Computed values

Q: What does DFT (PBE) give for GeNi₄Si₃ [R3] (ε_[1-100] = +2.4%, uniaxial)?
A: The density of states within about 0.2 eV of the Fermi energy is 0.340 states/eV per atom, the E(ε) − E(0) is 2.344 meV atom⁻¹ and the tension-positive uniaxial stress is 2.489 GPa.